First-principles data

Task: estimate the HSE06 hybrid DFT result for the S–Si complex (S_{O}–Si_{Hf}) in baddeleyite-type HfO2 (charge -1, spin 1/2, on the O site with 4 Hf at a mean 2.20 Å, about C1 symmetry, nucleus: O with 3 Hf at 2.04 to 2.18 Å, 4.84 Å from the atom with the most spin) (remark: this charge is never the stable one).
Answer: ¹⁷O HFC principal value Aii (lowest in magnitude) -7.80 MHz, ¹⁷O principal hyperfine coupling constant (middle by magnitude) -8.04 MHz, oxygen-17 hyperfine interaction tensor eigenvalue farthest from zero -15.7 MHz and core-polarization contribution to the ¹⁷O isotropic hyperfine coupling constant 1.88 MHz

Q: What does HSE06 hybrid DFT give for Fe incorporated on the Mg sublattice (Fe_{Mg}) in rocksalt MgO (charge +2, spin 2, about D4h symmetry, nucleus: O with 1 Fe at 1.90 Å and 5 Mg at 2.14 to 2.39 Å, 1.9 Å from the atom with the most spin, mean of 4 alike)?
A: The ¹⁷O HFC principal value Aii (lowest in magnitude) is 0.47 MHz, the ¹⁷O principal hyperfine coupling constant (middle by magnitude) is -7.47 MHz, the oxygen-17 hyperfine interaction tensor eigenvalue farthest from zero is -8.75 MHz and the core-polarization contribution to the ¹⁷O isotropic hyperfine coupling constant is 0.40 MHz.

Q: What does HSE06 hybrid DFT give for the Si–H complex (Si_{Zr}–H_{i}) in monoclinic ZrO2 (#14) (charge 0, spin 1/2, about C1 symmetry, nucleus: O with 1 Si at 1.64 Å and 2 Zr at 2.16 to 2.17 Å, 1.64 Å from the atom with the most spin) (remark: this charge is never the stable one)?
A: The ¹⁷O HFC principal value Aii (lowest in magnitude) is -7.52 MHz, the ¹⁷O principal hyperfine coupling constant (middle by magnitude) is -7.95 MHz, the oxygen-17 hyperfine interaction tensor eigenvalue farthest from zero is -26.5 MHz and the core-polarization contribution to the ¹⁷O isotropic hyperfine coupling constant is 4.66 MHz.

Task: estimate the HSE06 hybrid DFT result for the Mg–W complex (Mg_{Hf}–W_{Hf}) in hafnium zirconium oxide (HfZrO4) (#7) (polar orthorhombic phase, Hf and Zr in alternate (001) planes, charge -2, spin 1, about C1 symmetry, nucleus: O with 1 W at 2.09 Å, 2 Zr at 2.16 to 2.25 Å and 1 Hf at 2.24 Å, 2.09 Å from the atom with the most spin).
Answer: ¹⁷O HFC principal value Aii (lowest in magnitude) 0.69 MHz, ¹⁷O principal hyperfine coupling constant (middle by magnitude) -1.74 MHz, oxygen-17 hyperfine interaction tensor eigenvalue farthest from zero 5.30 MHz and core-polarization contribution to the ¹⁷O isotropic hyperfine coupling constant 1.30 MHz

Q: What does HSE06 hybrid DFT give for Cu on Zn's site next to Mg on Zn's site in wurtzite ZnO (P63mc) (charge +1, spin 1, about C1 symmetry, nucleus: O with 1 Cu at 1.89 Å and 3 Zn at 1.99 to 2.04 Å, 1.89 Å from the atom with the most spin)?
A: The ¹⁷O HFC principal value Aii (lowest in magnitude) is 2.38 MHz, the ¹⁷O principal hyperfine coupling constant (middle by magnitude) is -7.36 MHz, the oxygen-17 hyperfine interaction tensor eigenvalue farthest from zero is -28.6 MHz and the core-polarization contribution to the ¹⁷O isotropic hyperfine coupling constant is 11.5 MHz.

Task: estimate the HSE06 hybrid DFT result for the N–vacancy complex (N_{O}–V_{Y}) in bixbyite Y2O3 (charge 0, spin 1, on the Y site with 6 O at a mean 2.28 Å, about C1 symmetry, nucleus: O with 3 Y at 2.13 to 2.24 Å, 3.56 Å from the atom with the most spin).
Answer: ¹⁷O HFC principal value Aii (lowest in magnitude) -0.14 MHz, ¹⁷O principal hyperfine coupling constant (middle by magnitude) -0.22 MHz, oxygen-17 hyperfine interaction tensor eigenvalue farthest from zero -1.91 MHz and core-polarization contribution to the ¹⁷O isotropic hyperfine coupling constant 0.37 MHz

Task: estimate the HSE06 hybrid DFT result for the Hf–O complex (Hf_{Ga}–O_{i}) in monoclinic Ga2O3 (charge 0, spin 1/2, on the Ga site with 6 O at a mean 2.00 Å, about C1 symmetry, nucleus: O with 3 Ga at 1.81 to 1.96 Å, 4.41 Å from the atom with the most spin) (remark: this charge is never the stable one).
Answer: ¹⁷O HFC principal value Aii (lowest in magnitude) -9.19 MHz, ¹⁷O principal hyperfine coupling constant (middle by magnitude) -9.32 MHz, oxygen-17 hyperfine interaction tensor eigenvalue farthest from zero -22.2 MHz and core-polarization contribution to the ¹⁷O isotropic hyperfine coupling constant 3.32 MHz

Task: estimate the HSE06 hybrid DFT result for the vacancy–H complex (V_{O}–H_{i}) in ZrSiO4 (#141) (charge -2, spin 1/2, about C1 symmetry, nucleus: O with 1 Si at 1.72 Å and 2 Zr at 2.11 to 2.23 Å, 3.81 Å from the atom with the most spin).
Answer: ¹⁷O HFC principal value Aii (lowest in magnitude) -14.5 MHz, ¹⁷O principal hyperfine coupling constant (middle by magnitude) -14.6 MHz, oxygen-17 hyperfine interaction tensor eigenvalue farthest from zero -19.9 MHz and core-polarization contribution to the ¹⁷O isotropic hyperfine coupling constant 1.02 MHz

Q: What does HSE06 hybrid DFT give for Tc incorporated on the Si sublattice (Tc_{Si}) in alpha-quartz SiO2 (charge +1, spin 1, about C2 symmetry, nucleus: O with 1 Si at 1.67 Å and 1 Tc at 1.80 Å, 1.8 Å from the atom with the most spin, mean of 2 alike)?
A: The ¹⁷O HFC principal value Aii (lowest in magnitude) is 7.43 MHz, the ¹⁷O principal hyperfine coupling constant (middle by magnitude) is -10.3 MHz, the oxygen-17 hyperfine interaction tensor eigenvalue farthest from zero is -18.4 MHz and the core-polarization contribution to the ¹⁷O isotropic hyperfine coupling constant is 9.91 MHz.

Q: What does HSE06 hybrid DFT give for Zn on Al's site next to interstitial H in alpha-Al2O3 (R-3c) (charge +2, spin 1, about C1 symmetry, nucleus: O with 4 Al at 1.88 to 2.03 Å, 4.46 Å from the atom with the most spin)?
A: The ¹⁷O HFC principal value Aii (lowest in magnitude) is 1.81 MHz, the ¹⁷O principal hyperfine coupling constant (middle by magnitude) is 2.01 MHz, the oxygen-17 hyperfine interaction tensor eigenvalue farthest from zero is -41.4 MHz and the core-polarization contribution to the ¹⁷O isotropic hyperfine coupling constant is 12.1 MHz.

Task: estimate the HSE06 hybrid DFT result for Tc incorporated on the Sn sublattice (Tc_{Sn}) in tetragonal rutile SnO2 (charge +2, spin 1/2, about D2h symmetry, nucleus: O with 3 Sn at 2.05 to 2.07 Å, 3.62 Å from the atom with the most spin, mean of 4 alike).
Answer: ¹⁷O HFC principal value Aii (lowest in magnitude) -0.44 MHz, ¹⁷O principal hyperfine coupling constant (middle by magnitude) -0.79 MHz, oxygen-17 hyperfine interaction tensor eigenvalue farthest from zero -1.83 MHz and core-polarization contribution to the ¹⁷O isotropic hyperfine coupling constant 0.06 MHz

Task: estimate the HSE06 hybrid DFT result for Al on Ge's site next to Si on Ge's site in alpha-quartz GeO2 (P3121) (charge +1, spin 1, about C1 symmetry, nucleus: O with 1 Al at 1.84 Å and 1 Ge at 1.86 Å, with the most spin).
Answer: ¹⁷O HFC principal value Aii (lowest in magnitude) 38.3 MHz, ¹⁷O principal hyperfine coupling constant (middle by magnitude) 40.2 MHz, oxygen-17 hyperfine interaction tensor eigenvalue farthest from zero -153 MHz and core-polarization contribution to the ¹⁷O isotropic hyperfine coupling constant 54.3 MHz

Task: estimate the HSE06 hybrid DFT result for La on Hf's site next to Si on Hf's site in HfSiO4 (I41/amd) (charge -2, spin 1/2, about C1 symmetry, nucleus: O with 1 Si at 1.59 Å and 1 Hf at 2.09 Å, 2.66 Å from the atom with the most spin).
Answer: ¹⁷O HFC principal value Aii (lowest in magnitude) -74.4 MHz, ¹⁷O principal hyperfine coupling constant (middle by magnitude) -74.5 MHz, oxygen-17 hyperfine interaction tensor eigenvalue farthest from zero -92.9 MHz and core-polarization contribution to the ¹⁷O isotropic hyperfine coupling constant 3.66 MHz